Simulation summary

Cu2BeSnTe4 (I-4), (100) surface
functional: r2SCAN
γ_surf: 0.51 J/m2

SnPb7Te8 (#225), (210) surface
functional: r2SCAN+rVV10
γ_surf: 0.41 J/m2

Ga2Mn (#123), (110) surface
functional: r2SCAN
γ_surf: 1.25 J/m2

D03 WTa3, (111) surface
functional: r2SCAN
γ_surf: 3.16 J/m2

Cd3Zr2O7 (Cmc21), (001) surface
functional: r2SCAN
γ_surf: 1.21 J/m2

Nb2Sr6O11 (#1), (1-13) surface
functional: r2SCAN+rVV10
γ_surf: 1.21 J/m2

Sc4BS3 (#166), (01-15) surface
functional: LDA
γ_surf: 0.79 J/m2

Fe5Ge2 (#12), (110) surface
functional: r2SCAN
γ_surf: 1.43 J/m2

ZrBiO4 (#2), (01-1) surface
functional: r2SCAN
γ_surf: 0.70 J/m2

Ni9MgLa2 (#160), (02-21) surface
functional: r2SCAN
γ_surf: 1.62 J/m2

D019 GaMn3, (20-21) surface
functional: r2SCAN
γ_surf: 1.47 J/m2

H-phase AlTi2N, (20-21) surface
functional: r2SCAN
γ_surf: 2.00 J/m2

AlInO3 (#194), (10-11) surface
functional: r2SCAN+rVV10
γ_surf: 1.70 J/m2

cubic pyrochlore Y2Ge2O7, (110) surface
functional: r2SCAN
remark: may be polar
γ_surf: 1.67 J/m2

P4S3 (#62), (100) surface
functional: r2SCAN+rVV10
γ_surf: 0.17 J/m2

WK2O4 (#12), (100) surface
functional: r2SCAN+U
γ_surf: 0.28 J/m2

CaLaMnNbO6 (Pc), (001) surface
functional: r2SCAN+U
γ_surf: 1.16 J/m2

YCo3Ni2 (P6/mmm), (10-10) surface
functional: r2SCAN
γ_surf: 1.96 J/m2

CaPd4P2 (P42/mnm), (221) surface
functional: r2SCAN
γ_surf: 1.13 J/m2

Al2CuAgTe4 (#82), (132) surface
functional: r2SCAN
γ_surf: 0.47 J/m2

AsTeSe3 (P21/m), (201) surface
functional: r2SCAN+rVV10
remark: perhaps lowered by a distortion
γ_surf: 0.25 J/m2

orthorhombic GeS2 (Fdd2), (100) surface
functional: r2SCAN+rVV10
γ_surf: 0.46 J/m2

GaFe4Mn (#156), (01-11) surface
functional: r2SCAN
γ_surf: 2.06 J/m2

Al6CoGe2 (#189), (10-10) surface, spin-unpolarized
functional: r2SCAN
γ_surf: 0.77 J/m2

orthorhombic ZnGeN2 (Pna21), (120) surface
functional: r2SCAN
γ_surf: 1.85 J/m2

Hg2Tl5Te5 (#12), (110) surface
functional: r2SCAN+rVV10
γ_surf: 0.36 J/m2

MoOF3 (P21/c), (100) surface
functional: r2SCAN
γ_surf: 0.04 J/m2

NaNdBr4 (P2/c), (100) surface
functional: r2SCAN+rVV10
γ_surf: 0.24 J/m2

SnZnCu2SeS3 (#8), (021) surface
functional: r2SCAN
remark: may be polar
γ_surf: 0.49 J/m2

InAsTe3 (#11), (100) surface
functional: r2SCAN
γ_surf: 0.03 J/m2

Pt4Sr2As3 (#119), (112) surface
functional: r2SCAN
γ_surf: 0.81 J/m2

V5C2 (#12), (150) surface
functional: r2SCAN
γ_surf: 3.18 J/m2